Simulation summary

Compound  System  Functional  Remark  Result
initially bare TiN(100), then modified (N replaced by 3 Cl: 1.4 per nm²)  recoil ejection of TiCl from the surface, kick along the outward normal to the group TiCl as a whole with ligands that it shared with its neighbours, which has 4 Ti-N and 3 Cl-Ti bonds to the surface and whose Ti lies 2.53 Å below the highest atom, 0.71 nm² cell at 0 K, one trajectory after a recoil of 9.946 eV, the departing fragment being the kicked atoms with any ligands that hung on them, less any that have broken away  r2SCAN molecular dynamics  -  sum of the atomic-sphere magnetic moments of the departing fragment at 100.04 fs 1.38 μB; sum of the atomic-sphere magnetic moments of the departing fragment at 118.9 fs 1.37 μB; sum of the atomic-sphere magnetic moments of the departing fragment at 135.15 fs 1.55 μB; sum of the atomic-sphere magnetic moments of the departing fragment at 154.79 fs 1.64 μB; sum of the atomic-sphere magnetic moments of the departing fragment at 180.05 fs 1.64 μB
m-HfO2(-111) (bare, then O exchanged for 2 F, 0.8/nm²)  recoil ejection of HfF from the surface, outward-normal kick to the whole HfF group incl. shared ligands, 6 Hf-O and 2 F-Hf bonds to the surface, Hf 1.59 Å below the highest atom, 1.31 nm² cell, 0 K, one trajectory, 22.75 eV recoil, departing fragment = kicked atoms plus ligands that stayed on them, minus any that broke away  r2SCAN molecular dynamics  may be off, as the trajectory didn't conserve energy well  sum of the atomic-sphere magnetic moments of the departing fragment at 12.67 fs 0.00 μB; sum of the atomic-sphere magnetic moments of the departing fragment at 22.8 fs 0.00 μB; sum of the atomic-sphere magnetic moments of the departing fragment at 35.78 fs 0.00 μB; sum of the atomic-sphere magnetic moments of the departing fragment at 49.22 fs 0.00 μB; sum of the atomic-sphere magnetic moments of the departing fragment at 64.9 fs 0.00 μB; sum of the atomic-sphere magnetic moments of the departing fragment at 82.01 fs 0.00 μB